Simulation summary

Within DFT-r2SCAN, the (101) surface of Nb5Ge3 [I4/mcm] (ending in half a plane of Ge over Nb) is found to have a surface energy per unit area of 2.31 J m⁻².